1. o-HfO2 (Pca21), missing hafnium atom next to a fluorine atom occupying an oxygen lattice site, in its lowest form at each charge: DD-r2SCAN (remark: its two charges lie on unlike sites or axes; not checked against measurements) (1-/3-) charge transition level above the VBM 2.04 eV, pressure derivative of the (-1/-3) level position above the valence-band maximum 9 meV/GPa, pressure derivative of the (-1/-3) level depth below the conduction-band minimum 3 meV/GPa
2. HfZrO4 (P-1), carbon atom occupying a hafnium lattice site, an ordered alloy: r2SCAN with HSE06 band edges (remark: a charge may not be stable; the host's gap may be too narrow; the carriers probably lie mostly on the host's atoms) acceptor ionization energy (0/1-) 4.34 eV, (0/1-) charge transition level below the CBM 1.03 eV
3. 3C-SiC (F-43m), Ti on C's site: DD-RSH-CAM (remark: less sure for a partly filled d or f shell; a charge may not be stable; this method missed its lab check) (3+/2+) charge transition level above the VBM 0.26 eV, (3+/2+) charge transition level below the CBM 2.18 eV
4. atomic La incorporated interstitially in a-C:H ([H] = 36 at.%), mean over cells' lowest sites: DD-PBE0 on r2SCAN geometries (remark: not checked against measurements; the glass is a bond-switching model) (1+/0) charge transition level above the VBM 1.89 eV
5. β-Ga2O3, interstitial hydrogen atom next to a missing oxygen atom, on the O site with 3 Ga neighbours at a mean 1.91 Å, net spin 0 μB at charge +3 and 1 μB at charge +2, in a metastable form at charge +3: HISS (remark: it has rearranged away from the named sites; one charge is never the lowest (negative U); the pair isn't bound at some charges; this method missed its lab check) (3+/2+) charge transition level above the VBM 3.02 eV, (3+/2+) charge transition level below the CBM 2.37 eV
6. Si, interstitial hafnium atom, net spin 3 μB at charge +1 and 2 μB at charge 0: r2SCAN meta-GGA (remark: the spin is unsure; this method missed its lab check) (1+/0) charge transition level above the VBM 0.57 eV, donor ionization energy (1+/0) 0.20 eV; vs measured: Si (Fd-3m): defect level below the conduction band = 0.4 eV (single crystal, for Hf, donor, interstitial, DLTS)
7. O_Se substitutional impurity in free-standing monolayer GeSe with a puckered honeycomb lattice: r2SCAN+rVV10 + spin-orbit coupling (remark: an unsure charge correction; such values missed their lab check) (2+/0) charge transition level above the VBM -0.83 eV, (2+/0) charge transition level below the CBM 2.40 eV, (+2/0) charge transition level relative to the vacuum level -5.80 eV, (0/2-) charge transition level above the VBM 1.66 eV, (0/2-) charge transition level below the CBM -0.10 eV, (0/-2) charge transition level relative to the vacuum level -3.31 eV
8. monoclinic ZrO2 (P21/c), native oxygen interstitial next to a germanium atom occupying a zirconium lattice site, in its lowest form at each charge: DD-r2SCAN (remark: not checked against measurements) (1+/0) charge transition level above the VBM 1.60 eV, pressure derivative of the (+1/0) level position above the valence-band maximum 51 meV/GPa, pressure derivative of the (+1/0) level depth below the conduction-band minimum -49 meV/GPa